Within GGA-PBEsol, randomly placed Al atoms on Pd sites in PdAl [P213] (6.2 per 100 lattice sites, or 12% of the Pd sites) is found to have a root-mean-square displacement of atoms from their ideal lattice positions of 0.11 Å and a largest principal strain against the perfect crystal at equal volume (in any cell, uncertain by up to 2 points) of 0.3 %.
Within ωB97M-V//ωB97X-D3(BJ), loss of NCO from gas-phase In(NCO)2⁺ to form In(NCO)⁺ (remark: not checked against measurements) is found to have a dissociation energy at 0 K of 2.92 eV.
The H(i)–V(Ga) center in wurtzite gallium nitride (net spin 1 μB at charge -1 and 0 μB at charge -2) was studied in DD-r2SCAN, where its E(-1/-2) - E_VBM equals 2.03 eV and its E_CBM - E(-1/-2) equals 1.66 eV.
vacancy-compensated Mn-doped Pca2₁ Hf0.5Zr0.5O2, Mn on 3.12% of cation sites and vacancies on 1.56% of O sites (stress-free, one quasi-random Zr16Hf15MnO63 cell, uniform polarization reversal with oxygen crossing the cation planes, through Pbcm) was studied in r2SCAN+rVV10 (remark: not checked against measurements), where its energy barrier to polarisation reversal, ΔE_b equals 144.5 meV per formula unit, its energy difference between the reversed and initial states at fixed dopant positions equals 0.7 meV per formula unit and its P_s along c (ΔP/2) equals 65.8 μC/cm².